Simulation summary

| compound | space group | theory | distance to the next valence band [eV] |
|---|---|---|---|
| Ac2Br2CdN2 | #12 | r2SCAN+rVV10 | 0.00 |
| LaGaV2O8 | P-3m1 | r2SCAN | 0.25 |
| BaNb2O8Sn | #12 | r2SCAN | 0.07 |
| CdCsH4K | #63 | r2SCAN | 0.49 |
| RhAsP | P21/c | r2SCAN | 0.62 |
| LaMgO6SrTa | #7 | r2SCAN | 0.00 |
| AcF7Sn | #4 | r2SCAN | 0.01 |
| ordered BaHf0.5Ti0.5S3 | #166 | r2SCAN | 0.09 |